{"compound": "alpha-quartz SiO2", "space_group": "P3221", "system": "interstitial H next to interstitial H, net spin 1 μB at charge -1 and 0 μB at charge -2", "method": "DD-r2SCAN", "remark": "one charge is never the lowest (negative U); the pair isn't bound at some charges", "(2-/-) charge transition level above the VBM [eV]": 7.67, "(2-/-) charge transition level below the CBM [eV]": 2.91}
{"compound": "amorphous oxide of In and Zn in the atomic ratio 1:3", "system": "Zn atom (bonded to 4 O at 1.87 to 2.09 Å), defect-free, quenched sample 1", "method": "HSE06 on r2SCAN geometries", "remark": "such values missed their lab check; a learned potential made the glass; the sign means little, as η is near 1", "C_Q(⁶⁷Zn) [MHz]": -21.3}
{"compound": "monoclinic hafnium(IV) oxide", "system": "carbon–strontium defect pair (C_O–Sr_Hf), charge +4, at a 3-fold site of O, C1 symmetry, local vibrational mode: the 3rd highest of 4, mostly of atoms other than the defect's C", "method": "r2SCAN meta-GGA", "normalized kinetic energy distribution (KED) weight in the mode for a neighboring O atom 1.29 Å away from the defect's C": 0.34, "fraction of the mode's kinetic energy on an O atom 1.28 Å from the defect's C (larger fraction of 2 such atoms)": 0.33, "mode kinetic energy fraction on O at 1.28 Å from the defect C atom (lower value of 2 such neighbors)": 0.31}
{"compound": "Si in place of Hf paired with a vacancy of O at the 180° domain wall on (010) in polar orthorhombic (Pca21) Hf0.5Zr0.5O2", "system": "with the tetragonal pattern reversed and the polar layers in register, which is locally Pbca, cations ordered in planes that alternate along c, charge 0, defect at (0, 0, 0) and (0.25, -0.25, 0.25) of the non-polar parent's cell, 3-fold O site, one defect per 53 Å² of wall, wall moving with oxygen crossing the cation plane", "method": "LDA on r2SCAN+rVV10 geometries", "remark": "not checked against measurements; the defect partly reverses its neighbours; a lower path may be missing; an upper bound", "Ea for the wall step through the defect, easier direction [eV]": 0.393, "barrier to the wall stepping through the defect in the less favourable direction [eV]": 0.770, "overall DW propagation barrier across the defect site (easier direction) [eV]": 1.462, "ΔE_barrier for the DW to pass the defect, overall, harder direction [eV]": 1.463}
{"compound": "cubic (zinc-blende) ZnS(110) with H2S adsorbed two-thirds molecularly and one-third dissociatively as SH and H, at one molecule per surface Zn site", "system": "band of the S-H stretch of SH2 bonded to Zn (the 2nd highest in wavenumber of 6 such; 3 modes per cell), 1.2 nm² cell", "method": "r2SCAN+rVV10", "⟨d⟩ of the stretching bonds [angstrom]": 1.362, "Cartesian harmonic force constant k coupling the two atoms along their bond [eV/Å²]": 21.3}
{"compound": "near-surface diffusion of atomic O into the Ru(0001) slab", "system": "the most weakly bound atom of an adsorbed layer of 5.2 O atoms/nm² (3 per cell), with the others left on the surface, from its most stable site on the surface to that up to 2.15 Å deep", "method": "rev-vdW-DF2 + harmonic transition-state theory", "remark": "not checked against measurements", "log10 of the rate coefficient in 1/s at 200 °C": -28.7, "log10 of the rate coefficient in 1/s at 300 °C": -21.4, "log10 of the rate coefficient in 1/s at 400 °C": -16.3}
{"compound": "AlP", "space_group": "F-43m", "system": "As on Al's site at the intrinsic stacking fault on (111), charge 0, relative to its site in the bulk", "method": "r2SCAN (VASP)", "remark": "not checked against measurements", "E_seg (hexagonal stacking, 0.4 Å from the fault midplane toward the cation face) [eV]": -0.140, "relative energy of the site in a hexagonally stacked layer 2.8 Å from the fault centre towards the anion-terminated face [eV]": -0.034, "segregation energy in a cubic-stacked layer 3.6 Å from the fault centre towards the cation face [eV]": -0.077, "site energy at 5.9 Å from the fault center toward the anion face (cubic stacking) [eV]": -0.002, "segregation energy in a cubic-stacked layer 9.9 Å from the fault centre towards the cation face [eV]": 0.000}
{"compound": "moly disilicide", "space_group": "I4/mmm, tetragonal", "system": "freestanding 1.81-nm-thick (110)-oriented thin film, 8 atomic layers, with 5.6 O atoms/nm² adsorbed in an ordered layer on the top face", "method": "r2SCAN meta-GGA", "density of states at the Fermi energy per conductor atom [states/(eV atom)]": 0.228}